Simulation summary

* S-for-Si substitution at the Σ5 (310)[001] STGB of fluorite NiSi$_2$, one solute per 0.92 nm² of GB, occupying the Si site that is most compressed: r2SCAN meta-GGA (remark: not checked against measurements) impurity segregation energy with respect to a substitutional lattice site in bulk NiSi$_2$ (negative if bound) 0.01 eV